Formula & Case & Theory & Remark & Energy of the heaped or upright form less the flat-lying form [eV] \\
\hline
supported 3-atom Co cluster on hydroxylated m-HfO$_2$(-111) bearing 2.3 terminal and 2.3 bridging OH groups per square nanometre & unreacted with the surface & rev-vdW-DF2 & the same calculation in r2SCAN+rVV10 missed its lab check; rests on an intact structure that is metastable against reacting with the surface & 0.47 \\